Calculations on Mo(Ca) Σ3 (111)/[11̄0] symmetric tilt grain boundary, bcc Mo host with Ca at the boundary (lowest-energy site, one solute atom per 0.69 nm²) with r2SCAN yield a nearest Mo neighbor distance of the Ca solute of 2.89 Å, a q_Bader of the Ca solute of 1.17 e and an atomic volume of the Ca solute (Voronoi) of 19.8 Å^3.
With r2SCAN+rVV10, we obtain for a bilayer of GaSe-type GaInSe2 (Se-Ga-In-Se from the bottom) on GaSe-type GaInSe2 (Se-In-Ga-Se from the bottom) in AbbA CbbC stacking (sites labeled bottom to top, uppercase for anions and lowercase for cations) (remark: not checked against measurements) an energy of the top of the valence band measured from the vacuum level on the upper side, at 0.14 of the distance from Γ to K of -5.962 eV, a layer 1 contribution to the VBM (layers counted from the bottom) of 50 %, a layer 2 contribution to the VBM (layers counted from the bottom) of 50 %, a zone-center conduction-band minimum (CBM) measured from the upper-surface vacuum level of -4.489 eV, a layer 1 character of the conduction-band minimum (bottom layer = 1) of 50 % and a layer 2 character of the conduction-band minimum (bottom layer = 1) of 50 %.
Calculations on Ga-N bond breaking by HF(aq) plus H₃O⁺(aq) in GaN modeled as a Ga(OH)₂(H₂O)-NHGa(OH)₂(H₂O) cluster (route starting with metal binding of the new group, in 1 M pre-associated etchant with 3 extra explicit solvent waters) with ωB97M-V/C-PCM//B3LYP-D4 (remark: this method missed its lab check; the change with temperature is unreliable; rough, as its top isn't a saddle; the metal has fewer neighbors than in many solids, so may react far more easily than its film; the metal may hold too few waters; ωB97M-V's barriers on metals are below measured ones; forms with a further bridge, which can be much lower, were left out) yield a lg(k/s⁻¹) per bond from Eyring theory at 80 °C and c(preassociated etchant) = 1 mol/L of 3.6.
With r2SCAN, we obtain for a Zn atom (neighbours O at 1.86 and 1.89 Å; nearest metal Ga at 2.79 Å; 1.39 Å from the defect) at an O vacancy with one H 3.9 Å away (charge 0; as H on metal; the missing O was bonded to 2 Ga and 1 Zn; the metals nearest to the vacant site are Zn at 1.4 Å, Ga at 1.9 Å, Ga at 2.3 Å, Zn at 3.1 Å and Zn at 3.7 Å) in amorphous In-Ga-Zn-O (In:Ga:Zn = 1:3:2) (remark: a learned potential made the glass; this form is never the stable one in HSE06) a s contribution to the local spin moment in the PAW sphere of 0.040 electrons, a p component of the local spin magnetization in the PAW sphere of 0.055 electrons and a n_d↑ − n_d↓ in the atom's PAW sphere of 0.019 electrons.
Calculations on an O atom (bonded to 4 In; 3.87 Å from the defect) at interstitial H (charge -1; as a hydroxyl; nearest metals Zn at 2.5 Å, Zn at 2.6 Å, In at 2.7 Å, In at 2.7 Å and In at 2.8 Å) in a-In-Zn-O (cation ratio In:Zn = 5:1) with HSE06 on r2SCAN geometries (remark: such values missed their lab check; a learned potential made the glass; it may ionize in a larger cell; metals trap two of the electrons, and in HSE06 such forms are almost never as stable as charge +1) yield a ¹⁷O quadrupolar coupling constant C_Q of 1.84 MHz.
Calculations on a Ga atom (bonded to 4 O; 2.46 Å from the defect) at an O vacancy holding two H (charge +2; as one H on metal and a hydroxyl; the missing O was bonded to 2 Ga and 1 Zn; nearest metals Ga at 1.6 Å, Zn at 2.7 Å, Ga at 2.8 Å, Ga at 2.8 Å and Ga at 3.1 Å) in amorphous In-Ga-Zn oxide (In:Ga:Zn = 1:2:1) with r2SCAN (remark: such values missed their lab check; a learned potential made the glass; the sign means little, as η is near 1) yield a nuclear quadrupole coupling constant C_Q of ⁷¹Ga of -21.6 MHz and a η_Q of 0.92.
With r2SCAN on HSE06 geometries, we obtain for Sb on Si's site next to Se on Si's site in diamond cubic Si in Fd-3m (charge 0, spin 1/2, about C3v symmetry, nucleus: Si with 4 Si at 2.34 to 2.36 Å, 5.79 Å from the atom with the most spin, mean of 3 alike) (remark: probably depends on the cell's size; the isotropic part lacks core polarization) a Si-29 contact hyperfine constant of -19.6 MHz and an A_dip(²⁹Si) (A∥ = A_iso + 2A_dip) of -0.49 MHz.
Calculations on solid Ce(C13H23)3 (C13H23 has SMILES C=C(C=C([CH2-])C(C)(C)C)C(C)(C)C) (molecular solid, P1̄, 2 f.u. per primitive cell) with PBE0-D4//rev-vdW-DF2 (remark: the same calculation in rev-vdW-DF2 missed its lab check on differences between like compounds) yield a static sublimation energy without vibrational contributions of 137.7 kJ/mol, a heat of sublimation at 298 K (approximated as static energy − 2RT) of 132.7 kJ/mol and a dispersion component (D4) of the static energy of sublimation of 169.4 kJ/mol.
Calculations on Ge on La's site next to Si on La's site in hexagonal La2O3 in P-3m1 (charge -1, spin 1/2, about C1 symmetry, nucleus: La with 7 O at 2.32 to 2.75 Å, 3.86 Å from the atom with the most spin) with DD-PBE0 on HSE06 geometries (remark: this charge is never the stable one) yield a ∫(ρ↑ − ρ↓) dV over the atom's Voronoi cell of 0.004 electrons.
With r2SCAN, we obtain for Ni substituting for Si at the coincidence interface of tetragonal WSi₂(110) with Ti-terminated TiN(111) (most compressed Si site substituted (one solute per 0.71 nm²), 4:9 commensurate cells, misorientation 0.2°, TiN strains 1.2% and 0.4%) (remark: not checked against measurements; an idealized interface, with no sites tried inside the TiN) a ΔE_seg from a substitutional site in bulk WSi₂ (negative = attractive) of -0.24 eV.
Calculations on in-diffusion of P at Si/Ti-terminated C54-TiSi₂(131) (a < b < c convention, 1.4 P nm⁻², incorporation from the most stable surface site into the most stable subsurface site at depth ≤ 2.15 Å) with rev-vdW-DF2 (remark: not checked against measurements; the saddle leads to a state with a displaced host atom) yield an overall barrier height excluding zero-point energy of 3.90 eV, a ΔE_ZPE (transition state minus initial state) of 0 eV and a frequency prefactor evaluated at 300 °C of 2.7e+12 s⁻¹.
Calculations on an Os_Al center in corundum (alumina) (charge 0, spin 1/2, about C3 symmetry, nucleus: Al with 6 O at 1.84 to 2.03 Å, 2.69 Å from the atom with the most spin) with DD-PBE0 on HSE06 geometries (remark: the isotropic part lacks core polarization) yield a ²⁷Al isotropic hyperfine coupling constant of -2.66 MHz and a ²⁷Al dipolar hyperfine coupling b (A_∥ = a_iso + 2b) of 0.74 MHz.
Calculations on thermal ALD of CuAl on Al/Cu-terminated η2-CuAl(001) (axes b < c < a) from Cu(acac)2, then AlH(CH3)2 (doses: 10 Pa for 2 s then 100 Pa for 10 s, with 5 s purges, acac: acetylacetonate) with a mean-field microkinetic model on rev-vdW-DF2 (worse than guessing on published processes) (remark: this model missed its lab check; growth from the precursor alone may be false; the precursor already loosens a ligand as it lands; the model has no sink for the precursor's carbon, so any that stays limits growth; saturation is unsure, as dense layers rebuild the surface; by-products leave only because the model's crowding weakens their binding; the cycles deposit an excess of the co-reactant's metal, off the film's composition, with solid Al2O3 favoured; the co-reactant alone keeps depositing its own metal) yield a net Al deposition per ALD cycle at 300 °C of 160000 atoms/nm², a net Cu deposition per ALD cycle at 300 °C of 1.2 atoms/nm², a net Al deposition per ALD cycle at 400 °C of 1.7e+06 atoms/nm² and a net Cu deposition per ALD cycle at 400 °C of 1.8 atoms/nm².
With rev-vdW-DF2 with spin-orbit coupling, we obtain for a bilayer of H-MoSeTe (Se-Mo-Te from the bottom) in AbA BcB stacking (sites labeled bottom to top, uppercase for anions and lowercase for cations) (remark: not checked against measurements) a calculated bandgap energy of 0.74 eV.
With r2SCAN, we obtain for the (B_Si + N_O) complex in low quartz (silica) (lowest-energy structure taken separately for each charge) (remark: the supercell may bias an open shell's anisotropy; not checked against measurements) a dE_f/dε_∥ ((001) biaxial strain, tension positive, charge state -1, E_F = E_VBM) of 26 meV/%, a dE_f/dε for uniaxial stress ∥ [100] (ε > 0 in tension, q = -1, E_F = E_VBM, min. over orientations) of -6 meV/% and a maximum strain derivative of the defect formation energy over orientations, uniaxial tension along [100], charge state -1, Fermi level at the VBM of 28 meV/%.
With HSE06, we obtain for the (Y_Ge + Hᵢ) complex in quartz-type germanium dioxide (charge +1, spin 1/2, about C1 symmetry, nucleus: O with 1 Ge at 1.79 Å and 1 Y at 3.03 Å, with the most spin) (remark: a lower, rearranged state exists) a ¹⁷O HFC principal value A_ii (lowest in magnitude) of 98.2 MHz, a ¹⁷O HFC principal value A_ii (second largest in magnitude) of 102 MHz, a largest-magnitude principal value of the ¹⁷O hyperfine tensor of -313 MHz and a core-polarization contribution to the ¹⁷O isotropic hyperfine coupling constant of 117 MHz.
With PBEsol on rescaled r2SCAN geometries, we obtain for the Cu-S complex formed by replacing two Ru atoms with one Cu and one S in hexagonal ruthenium in P6₃/mmc, no. 194 (supercell size: 96 sites) (remark: not checked against measurements; only an order of magnitude, with no vibrational entropy) an equilibrium log₁₀[c_pair/(c_1 c_2)] in dilute solution at 100 °C (c_1 and c_2 for unpaired atoms, all concentrations per host atom) of 5.6 and an equilibrium log₁₀[c_pair/(c_1 c_2)] in dilute solution at 400 °C (c_1 and c_2 for unpaired atoms, all concentrations per host atom) of 3.3.
Calculations on the transition state of the gas-phase ligand exchange PtH(CH3)(CO)2 + BH3 → PtH2(CO)2 + BH2CH3 (singlet path) with ωB97X-D3(BJ) yield a d(B–C) of the forming bond of 2.20 Å and a Mayer bond order of the developing boron–carbon bond of 0.32.
With HSE06 ΔSCF on r2SCAN geometries, we obtain for an In atom (with a share of the trapped electrons; neighbours O at 2.09, 2.12, 2.12 and 2.20 Å; nearest metal Ga at 2.81 Å; 2.05 Å from the defect) at an O vacancy with one H 2.5 Å away (charge -1; as H on metal; the missing O was bonded to 3 In and 1 Ga; the metals nearest to the vacant site are Ga at 1.6 Å, In at 2.1 Å, In at 2.2 Å, In at 2.4 Å and In at 3.6 Å) in amorphous In-Ga-Zn oxide (In:Ga:Zn = 10:1:1) (remark: not checked against measurements; a learned potential made the glass; the structure isn't a minimum in HSE06; metals trap two of the electrons, and in HSE06 such forms are almost never as stable as charge +1; without the cell's charged background, about 0.2 eV higher per unit of positive charge) an In 3d chemical shift in binding energy, referenced to the average of all In sites in the defect-free film of -0.18 eV.
With HSE06 on r2SCAN geometries, we obtain for an O atom (bonded to 2 Ga and 1 Zn; 3.67 Å from the defect) at interstitial H (charge +1; as a hydroxyl; nearest metals Zn at 2.4 Å, Ga at 2.5 Å, Ga at 2.8 Å, Ga at 2.8 Å and Ga at 2.9 Å) in amorphous Ga-Zn oxide (Ga:Zn = 2:1) (remark: such values missed their lab check; a learned potential made the glass; includes a lasting rearrangement of the glass) a ¹⁷O quadrupolar coupling constant C_Q of -5.42 MHz.
Calculations on the aqueous cleavage of the Si-N bond of Si(NH2)(OH)2-NH2 (a cluster model of silicon nitride) by HO2⁻ (keeping its O-O bond) (3 further explicit waters, etchant at 1 mol/L, associative path) with PBE0-D3(BJ)/SMD//B3LYP-D4 (remark: this method missed its lab check; the change with temperature is unreliable; ωB97M-V's Si-N barriers are far below those from measured etch rates) yield a log10 of the reaction rate per bond in 1/s from the Eyring equation at 80 °C with 1 M etchant of 6.6.
With r2SCAN+rVV10, we obtain for (111)-oriented polar orthorhombic HfO₂ (space group Pca2_1) between short-circuited (0001)-oriented ruthenium electrodes (6 cation planes thick, hcp Ru strained to fit the film, abrupt single-domain model, polarization counted from cubic fluorite, with 1/2 O removed and 1/2 N added for each outermost cation at its top interface, polarized toward the top interface) (remark: not checked against measurements) a polarisation perpendicular to the film for its central atomic structure at E = 0, relative to Fm-3m fluorite of 31.1 μC cm⁻², a dielectric displacement at the film centre of 30.7 μC cm⁻², an out-of-plane strain ε_zz in the middle of the film (vs. bulk at the same in-plane lattice constants) of 0.1 % and an avg. out-of-plane polar cation–anion offset (bulk) of 0.17 Å.
With HSE06, we obtain for the (Al_Hf + N_O) complex in orthorhombic hafnium oxide in Pca2₁, no. 29 (charge -1, spin 1/2, on the O site with 3 Hf at a mean 2.10 Å, about C1 symmetry, nucleus: O with 3 Hf at 2.02 to 2.10 Å, 2.9 Å from the atom with the most spin) (remark: the electron may be partly the host's own) a ¹⁷O HFC principal value A_ii (lowest in magnitude) of -4.49 MHz, a ¹⁷O HFC principal value A_ii (second largest in magnitude) of -4.56 MHz, a largest-magnitude principal value of the ¹⁷O hyperfine tensor of -12.7 MHz and a core-polarization contribution to the ¹⁷O isotropic hyperfine coupling constant of 1.95 MHz.
Calculations on Mn on Hf's site in HfSiO4 in I41/amd (charge +1, spin 2, about Cs symmetry, nucleus: Si with 4 O at 1.57 to 1.66 Å, 3.52 Å from the atom with the most spin) with DD-PBE0 on HSE06 geometries (remark: the ground state is unsure; the isotropic part lacks core polarization) yield a Si-29 contact hyperfine constant of 7.40 MHz and an A_dip(²⁹Si) (A∥ = A_iso + 2A_dip) of -0.25 MHz.